CH3CH2CH2C adsorbed on Ni(111)
functional: rev-vdW-DF2
shortest interfacial C–Ni bond, adsorbate C to surface Ni: 1.85 Å
maximum C–C bond distance in the adsorbate: 1.54 Å

CH2NC(CH3)NCH adsorbed on Ni-terminated δ-Ni2Si(100) (axes b < a < c)
functional: rev-vdW-DF2
shortest interfacial C–Ni bond, adsorbate C to surface Ni: 1.85 Å
shortest interfacial N–Si bond, adsorbate N to surface Si: 1.88 Å
shortest interfacial N–Ni bond, adsorbate N to surface Ni: 1.89 Å
d_max(C-N) within the adsorbate: 1.45 Å
d(C–C) in the adsorbate: 1.49 Å

CF₂ adsorbed on a bare NiAl(110) slab, undissociated, 1.08 molecules/nm²
functional: rev-vdW-DF2
remark: at best metastable, as a reacted form is lower in r2SCAN+rVV10
closest bonding distance of adsorbate C to surface Ni: 1.80 Å